DFT results

## half-Heusler TiRhSb [F-43m]
DFT-r2SCAN results
high-frequency dielectric constant: 17.21

## ThPdGa2 [Cmcm, #63]
DFT-r2SCAN results
magnetic moment: 0.00 μ_B/atom